Simulation summary

formula  symmetry  case  theory  remark  surface energy γ [J/m^2]
(100) monoclinic Pb2Cd2As3P surface  C2  -  r2SCAN+rVV10  -  0.53
(100) tetragonal Pr3Si2 surface  P4/mbm  -  r²SCAN  -  1.01
(110) monoclinic FeHg4Ag8Ge3O16 surface  C2  -  r²SCAN  perhaps lowered by a distortion  0.50
(010) triclinic Cd12CoAs23 surface  P1  -  r2SCAN+rVV10  -  0.62
(100) cubic Nb8Co8Sr15NaO48 surface  F-43m  no spin  r2SCAN+U  -  1.31
(100) tetragonal V5Ge3 surface  I4/mcm  -  r2SCAN+rVV10  -  2.36
(10-13) hexagonal Cr3Ta2Si surface  P6_3/mmc  no spin  r2SCAN+rVV10  -  3.71
(10-12) trigonal Zr6N surface  P-3m1  -  r²SCAN  -  1.91
(210) cubic RhBiTe surface  P2_13  -  r2SCAN+rVV10  -  1.22
(10-13) trigonal Mg4Bi2O9 surface  P-3c1  -  r²SCAN  -  1.40
(102) tetragonal Ga2TlSc5 surface  I4/mcm  -  r2SCAN+rVV10  -  1.48
(510) monoclinic Sc5Se2 surface  C2/c  -  r²SCAN  -  1.02